Calculated properties

Formula, Space group, Method, Largest atomic moment [μB], Magnetisation [T], Lead of parallel spins over the best other order [meV per magnetic atom]
Ca4Mn3O10, Pbca, r2SCAN+U, 2.53, 0.00, -24